{"formula": "Ga3As2Bi", "sg": "I-4m2", "xc": "DFT (PBE)", "C44 [GPa]": 33.82, "Hill-averaged Poisson ratio": 0.260, "longitudinal wave speed cL in a polycrystal [km s⁻¹]": 3.850, "transverse wave speed cT in a polycrystalline solid [km s⁻¹]": 2.192, "Debye temperature (elastic) [K]": 242.4}
{"formula": "CsYSn2O6", "sg": "P4/mmm", "xc": "PET-OMat-S (machine-learned potential)", "C44 [GPa]": 74.16, "Hill-averaged Poisson ratio": 0.253, "longitudinal wave speed cL in a polycrystal [km s⁻¹]": 6.119, "transverse wave speed cT in a polycrystalline solid [km s⁻¹]": 3.518, "Debye temperature (elastic) [K]": 482.1}
{"formula": "trigonal Y2LuN3", "sg": "P-3m1", "xc": "MACE-MPA-0 (machine-learned potential)", "C44 [GPa]": 120.8, "Hill-averaged Poisson ratio": 0.192, "longitudinal wave speed cL in a polycrystal [km s⁻¹]": 6.536, "transverse wave speed cT in a polycrystalline solid [km s⁻¹]": 4.036, "Debye temperature (elastic) [K]": 545.1}
{"formula": "hexagonal CdZr4GeC2", "sg": "P-6m2", "xc": "PET-MAD-S 1.6 (machine-learned potential)", "C44 [GPa]": 38.20}